crystal, symmetry, system, theory, result
SrLaAg2Pb2, P-3m1, -, r2SCAN+SOC, "near-Fermi-level density of states (DOS, window half-width ≈ 0.2 eV) 0.489 states/eV per atom"
orthorhombic Al1 In2 Sb3, Cmc21, -, DFT-HSE06, calculated lowest direct band-gap energy E_dir 0.908 eV
rhombohedral C1 Ta2 Te2, R-3m, on the lattice of Ta2CSe2, HSE06+D3(BJ), frequency of the lowest Γ-point optical mode (negative values denote imaginary frequencies) 107.7 cm^-1
monoclinic Cd1 Mg2 Se4 Zn1, Cm, "+3% biaxial strain in the (010) plane, other dimensions held", LDA+U, calculated energy gap 1.15 eV